DFT results

1. Se4 Sn2 Ta1 Te2 (C2/m): HISS electronic DOS in a window of about ±0.2 eV centered on the Fermi energy 0.299 states/eV per atom
2. Mo2 Nb1 Ru1 (Imm2): HSE12s electronic DOS in a window of about ±0.2 eV centered on the Fermi energy 0.668 states/eV per atom, average Fermi velocity 5.233 10⁵ m/s
3. MoNiAl (Imma): optB86b-vdW electronic DOS in a window of about ±0.2 eV centered on the Fermi energy 0.574 states/eV per atom
4. Ga1 Si1 Ti1 (Cmcm): LDA electronic DOS in a window of about ±0.2 eV centered on the Fermi energy 0.526 states/eV per atom
5. Ti2GaB6 (R-3m): LDA electronic DOS in a window of about ±0.2 eV centered on the Fermi energy 0.203 states/eV per atom
6. Al1 Rh3 (P6₃/mmc), lattice fixed to that of Rh₃In: r²SCAN electronic DOS in a window of about ±0.2 eV centered on the Fermi energy 0.797 states/eV per atom
7. Cu4 Mg2 Pt1 Rh1 (I4/mmm): LDA electronic DOS in a window of about ±0.2 eV centered on the Fermi energy 0.293 states/eV per atom
8. Ir1 Ti1 (Cmmm), (001)-plane biaxial strain: -1.5%: GAM electronic DOS in a window of about ±0.2 eV centered on the Fermi energy 0.862 states/eV per atom, average Fermi velocity 3.654 10⁵ m/s, total energy per atom referenced to zero strain 11.85 meV atom⁻¹, mean in-plane stress (negative in compression) -7.092 GPa
9. Al1 Ca1 Cu1 (P4/nmm): PBEsol electronic DOS in a window of about ±0.2 eV centered on the Fermi energy 0.516 states/eV per atom, G_H 30.46 GPa, Hill-averaged Young's modulus 76.36 GPa, C11 102.1 GPa, C12 26.50 GPa, C13 38.14 GPa
10. ScBr2I (P63/mmc): PBEsol electronic DOS in a window of about ±0.2 eV centered on the Fermi energy 0.691 states/eV per atom
11. Fe2Se3 (R-3c): PBEsol+SOC electronic DOS in a window of about ±0.2 eV centered on the Fermi energy 0.713 states/eV per atom
12. Pd2B (Pnnm): PBEsol+SOC electronic DOS in a window of about ±0.2 eV centered on the Fermi energy 0.278 states/eV per atom
13. N4 Ti1 V2 W1 (P3m1): rev-vdW-DF2 electronic DOS in a window of about ±0.2 eV centered on the Fermi energy 0.327 states/eV per atom
14. MoSi2-type Au₂Al (I4/mmm), (110)-plane biaxial strain: +3%: LDA electronic DOS in a window of about ±0.2 eV centered on the Fermi energy 0.218 states/eV per atom, average Fermi velocity 11.98 10⁵ m/s, mean in-plane stress (negative in compression) 4.118 GPa
15. Cu5 In1 (C2/m): r2SCAN+SOC electronic DOS in a window of about ±0.2 eV centered on the Fermi energy 0.300 states/eV per atom
16. Al3 Co1 Pt2 (P4/mmm): HISS electronic DOS in a window of about ±0.2 eV centered on the Fermi energy 0.197 states/eV per atom
17. Ga1 Ni1 O3 (P6₃/mmc): LDA electronic DOS in a window of about ±0.2 eV centered on the Fermi energy 0.261 states/eV per atom, spin polarisation in the vicinity of the Fermi level 97.72 %, maximum local spin moment 0.727 Bohr magnetons
18. Ga1 Hf4 In1 N2 (P-6m2): PBEsol electronic DOS in a window of about ±0.2 eV centered on the Fermi energy 0.304 states/eV per atom, G_H 102.6 GPa, Hill-averaged Young's modulus 254.8 GPa, C11 299.6 GPa, C12 87.16 GPa, C13 110.5 GPa
19. ordered Zr₃In₀.₅Ga₀.₅ (Pm-3): rSCAN electronic DOS in a window of about ±0.2 eV centered on the Fermi energy 1.066 states/eV per atom
20. Ti2Cd (I4/mmm): r²SCAN electronic DOS in a window of about ±0.2 eV centered on the Fermi energy 0.559 states/eV per atom, average Fermi velocity 2.990 10⁵ m/s
21. Pt1 Ta1 (P4/mmm): HSE06 electronic DOS in a window of about ±0.2 eV centered on the Fermi energy 0.404 states/eV per atom, average Fermi velocity 7.869 10⁵ m/s
22. Mo1 O6 Rb1 Te1 (P312): SCAN (remark: doubtful: a missing or small moment may come from starting with too little spin, or none) electronic DOS in a window of about ±0.2 eV centered on the Fermi energy 0.203 states/eV per atom
23. S2 Se4 Ti3 (P3m1), (0001)-plane biaxial strain: +1%: r2SCAN+D3(BJ) electronic DOS in a window of about ±0.2 eV centered on the Fermi energy 0.187 states/eV per atom, total energy per atom referenced to zero strain 1.782 meV atom⁻¹, mean in-plane stress (negative in compression) 1.433 GPa
24. Ag1 Mg1 O6 Se2 (C2/m), -1.2% uniaxial deformation along [100]: optB86b-vdW electronic DOS in a window of about ±0.2 eV centered on the Fermi energy 0.255 states/eV per atom
25. Cu1 Mo1 Pt1 (P-6m2): PBEsol electronic DOS in a window of about ±0.2 eV centered on the Fermi energy 0.444 states/eV per atom, average Fermi velocity 4.973 10⁵ m/s, G_H 112.5 GPa, Hill-averaged Young's modulus 295.3 GPa, C11 448.4 GPa, C12 216.0 GPa
26. InAlNSb (P3m1): PBEsol (remark: doubtful) electronic DOS in a window of about ±0.2 eV centered on the Fermi energy 0.196 states/eV per atom, average Fermi velocity 5.131 10⁵ m/s
27. Al1 Cu4 Sc1 Si1 Ti1 (P4/mmm): HSE06 electronic DOS in a window of about ±0.2 eV centered on the Fermi energy 0.278 states/eV per atom
28. Nb5 Zn1 (P-62m), lattice fixed to that of Zr₅Zn: r²SCAN electronic DOS in a window of about ±0.2 eV centered on the Fermi energy 1.325 states/eV per atom
29. β-Sn (I41/amd), +3% uniaxial strain along [110], other dimensions held: r2SCAN-L electronic DOS in a window of about ±0.2 eV centered on the Fermi energy 0.495 states/eV per atom, average Fermi velocity 12.27 10⁵ m/s
30. MgLaNi2P2 (P-3m1), -1.5% biaxial strain in the (11-20) plane: PBEsol electronic DOS in a window of about ±0.2 eV centered on the Fermi energy 0.460 states/eV per atom, total energy per atom referenced to zero strain 5.005 meV atom⁻¹, mean in-plane stress (negative in compression) -3.638 GPa
31. Au1 Mg3 Pt2 (P4/mmm), (110) biaxial strain, ε_∥ = +1.5%, ε_⊥ = 0: PBEsol electronic DOS in a window of about ±0.2 eV centered on the Fermi energy 0.253 states/eV per atom, total energy per atom referenced to zero strain 5.720 meV atom⁻¹, mean in-plane stress (negative in compression) 3.651 GPa
32. nickel digermanide (NiGe₂) (Pnnm): r2SCAN+rVV10 electronic DOS in a window of about ±0.2 eV centered on the Fermi energy 0.344 states/eV per atom